DFT-r2SCAN run on NaGeTaO5 (space group C2/c) finished: E_form = -2.50 eV per atom
DFT-r2SCAN run on CuNd2RbS4 (space group Cmcm) finished: E_form = -1.89 eV per atom
r²SCAN+rVV10 run on SnMnCu2Te4 (space group I-42m) finished: E_form = -0.24 eV per atom
DFT-r2SCAN run on GaHo3S6 (space group Cmc21) finished: E_form = -2.02 eV per atom
DFT-r2SCAN run on Ba2CdB2O6 (space group C2/m) finished: E_form = -2.69 eV per atom
DFT-r2SCAN run on V4SiTe4S4 (space group F-43m) finished: E_form = -0.78 eV per atom
r²SCAN+rVV10 run on CaSr5Te6 (space group C2/m) finished: E_form = -2.02 eV per atom
DFT-r2SCAN run on matlockite-type lead fluorobromide finished: E_form = -1.86 eV per atom
DFT-r2SCAN run on NiSc6Te2 (space group P-62m) finished: E_form = -0.74 eV per atom
DFT-r2SCAN run on NaCuAs2Se4 (space group Fmm2) finished: E_form = -0.29 eV per atom
DFT-r2SCAN run on lithium thiogallate (space group Pna21) finished: E_form = -1.19 eV per atom
DFT-r2SCAN run on ScAu3O6 (space group P-1) finished: E_form = -1.09 eV per atom